DFT results

LDA gives Al₃NbTa₂W₆ (Immm, orthorhombic) (remark: doubtful: it includes the strain energy of another functional's geometry) an E_mix (ref. TaW₂Al and NbW₂Al, both Fm3̄m) of -0.743 meV/atom.